Simulation summary

We ran r²SCAN on AgBiZnF6 [P-31c] and found that its splitting of the top two valence bands is 0.00 eV.

When Ba3YSb3 [C2/c, no. 15] is calculated with r2SCAN+rVV10, the splitting of the top two valence bands is 0.48 eV.

We ran r²SCAN on Ba3Dy4O9 [R32, no. 155] and found that its splitting of the top two valence bands is 0.02 eV.

We ran r2SCAN+rVV10 on In2ThSnTe4 [P2/m, no. 10] and found that its splitting of the top two valence bands is 1.02 eV.

When SrCa2Sn3Te6 [C2/m, no. 12] is calculated with r2SCAN+rVV10, the splitting of the top two valence bands is 0.60 eV.

When Tl2ThSnS4 [P2/m, no. 10] is calculated with r2SCAN+rVV10, the splitting of the top two valence bands is 1.17 eV.

We ran r²SCAN on Th2N2Po [I4/mmm, no. 139] and found that its splitting of the top two valence bands is 0.00 eV.

We ran r2SCAN+rVV10 on TlCdSF [R-3m] and found that its splitting of the top two valence bands is 0.55 eV.

We ran r²SCAN on Li4SnS4 [Pnma, no. 62] and found that its splitting of the top two valence bands is 0.00 eV.

We ran r2SCAN+rVV10 on Ag2CdSnSeS3 [Cm] and found that its splitting of the top two valence bands is 0.01 eV.

We ran r2SCAN+rVV10 on Na2HfI6 [R-3, no. 148] and found that its splitting of the top two valence bands is 0.11 eV.

We ran r2SCAN+rVV10 on I2Cl [C2, no. 5] and found that its splitting of the top two valence bands is 0.00 eV.